Calculated properties

crystal, space group, functional, result
Ag5Ir2La4, "P2/m, #10", r2SCAN, interband imaginary permittivity ε″ at 3 eV 9.9; interband imaginary permittivity ε″ at 5 eV 6.8
RhCoSe4, "P21/c, #14", r2SCAN, ω_p 1.62 eV; rms band velocity at the Fermi level 2.76 ×10⁵ m/s; resistivity–mean free path product (ρλ) 57.0 ×10⁻¹⁶ Ω m²; lowest Drude plasma frequency 1.48 eV; maximum plasma frequency 1.82 eV; product of resistivity and electron mean free path along the most favourable axis 47.2 ×10⁻¹⁶ Ω m²